Task: estimate the r²SCAN shifted to the HSE06 gap + SOC result for Be₂(BO₃)I (space group R3̄c).
Answer: refractive index at long wavelengths 1.78, electronic permittivity 3.16, refractive index at 589 nm 1.81, birefringence at long wavelengths 0.141, birefringence at 589 nm 0.156 and Abbe number 35

Task: estimate the r²SCAN+rVV10 result for InGaSeS₂ (space group Cmc2₁).
Answer: electron effective mass 0.22 m_e